DFT results

| Compound | Symmetry | Case | Theory | Remark | Surface energy [J m⁻²] |
|---|---|---|---|---|---|
| CaTl2Br4 | C2/m | (100) surface, 12.2 Å film | PET-OMAD-S (machine-learned potential) | - | 0.08 |
| LaYBi2 | R-3m | (11-20) surface plane, 11.3 Å slab | DFT (LDA) | doubtful: it includes the strain energy of another functional's geometry | 1.09 |
| Y2Sb | I4/mmm | (100) surface plane, 8.7 Å slab | DFT-PBEsol | - | 1.08 |
| Pt3Cu2 | P-3m1 | (10-10) surface plane, 7.0 Å slab | DFT (LDA) | doubtful: it includes the strain energy of another functional's geometry | 2.74 |
| Mg4La2PtAg | Amm2 | (010) surface plane, 8.8 Å slab | r2SCAN+SOC | doubtful: it includes the strain energy of another functional's geometry | 0.97 |
| Ti2Pt | I4/mmm | (100) surface plane, 11.0 Å slab | EAM (force field) | - | 1.81 |
| LaAuGe | P-6m2 | (11-20) surface, 4.4 Å film | DFT-HSE06 | doubtful: it includes the strain energy of another functional's geometry | 1.17 |
| Rb2ZrBr6 | Fm-3m | (111) surface plane, 12.3 Å slab | DFT-HSE06 | - | 0.04 |
| Nb2Ir2In | P4/mbm | (100) surface plane, 11.5 Å slab | DFT-r2SCAN | - | 2.36 |
| Nb3Ir4Zn | P4/mmm | (110) surface plane, 6.1 Å slab | PET-OMat-S (machine-learned potential) | - | 2.36 |
| BaSrPdAg | F-43m | (110) surface plane, 10.8 Å slab | MS1 | doubtful: it includes the strain energy of another functional's geometry | 0.41 |
| TiVAl2 | P4/mmm | (110) surface plane, 3.8 Å slab | DFT (LDA) | doubtful: it includes the strain energy of another functional's geometry | 2.08 |
| InGaBP3 | Cm | (010) surface plane, 7.3 Å slab | DFT-HSE06 | - | 0.65 |
| MoAl | Fd-3m | (110) surface plane, 6.5 Å slab | DFT (LDA) | doubtful: it includes the strain energy of another functional's geometry | 2.49 |
| ordered Mg0.2Cd0.8Te | R3m | (11-20) surface plane, 4.6 Å slab | PBEsol+D3 | doubtful: it includes the strain energy of another functional's geometry | 0.41 |
| PtNiO2 | R-3m | (11-20) surface plane, 8.5 Å slab | DFT-r2SCAN | not the ground state | 1.43 |
| WCuAl | P3112 | (0001) surface plane, 8.5 Å slab | DFT-r2SCAN | - | 1.78 |
| Ag3CuAl3 | I4mm | (110) surface, 10.5 Å film | DFT-HSE06 | doubtful: it includes the strain energy of another functional's geometry | 0.90 |
| Nb2Au | P4/nmm | (100) surface plane, 5.0 Å slab | HISS+SOC | doubtful: it includes the strain energy of another functional's geometry | 2.29 |
| Ti3Co2 | P4/mmm | (110) surface, 8.3 Å film | r2SCAN+rVV10 | doubtful: it includes the strain energy of another functional's geometry | 2.39 |
| Mg4AgGa5 | P4/mmm | (101) surface plane, 8.9 Å slab | BEEF-vdW | doubtful: it includes the strain energy of another functional's geometry | 0.72 |
| BaIrGeO6 | P312 | (11-20) surface plane, 10.2 Å slab | DFT-r2SCAN | not the ground state; doubtful | 0.70 |
| Mg2Ga | P63/mmc | (0001) surface plane, 7.2 Å slab | optB86b-vdW | - | 0.71 |
| Ta6Nb | R-3 | (10-11) surface plane, 8.2 Å slab | SevenNet-0 (machine-learned potential) | - | 2.62 |